DFT results

* HCl adsorbed on Si-terminated tetragonal MoSi2(112): rev-vdW-DF2 zero-point energy change on adsorption 0.02 eV, net Bader charge on the adsorbate -0.08 e, work function change on adsorption (one adsorbate per 1.24 nm²) 0.27 eV, highest harmonic wavenumber of the adsorbate 2506 cm-1
* CHCCHCHCHO on Mo(110): rev-vdW-DF2 zero-point energy change on adsorption 0 eV, net Bader charge on the adsorbate -2.10 e, work function change on adsorption (one adsorbate per 1.12 nm²) -0.55 eV, highest harmonic wavenumber of the adsorbate 3076 cm-1
* adsorbed acacH on Ru(10-15), Hacac: acetylacetone (enol): rev-vdW-DF2 zero-point energy change on adsorption 0 eV, net Bader charge on the adsorbate -0.46 e, work function change on adsorption (one adsorbate per 1.35 nm²) -0.47 eV, highest harmonic wavenumber of the adsorbate 3485 cm-1